Calculated properties

bare Mo(110) vs. AlN(0001), surface Al atoms ¾ NH2-capped and ¼ NH3-capped, initial uptake of MoF6 with no inhibitor, precursor pressure of 10 Pa
functional: transition-state theory on optB88-vdW//r2SCAN+rVV10 (no better than guessing on published processes)
remark: r2SCAN+rVV10 missed its lab check on sticking probabilities; first steps on ideal surfaces, not a film's selectivity; this approach missed its lab check on selectivity; uptake on AlN may be too low; uptake on Mo(110) may be too high
log10(R_Mo(110)/R_AlN) for uptake at 250 °C: 5.9
log10(R_Mo(110)/R_AlN) for uptake at 400 °C: 5.6
log10(R_Mo(110)/R_AlN) for uptake at 550 °C: 5.4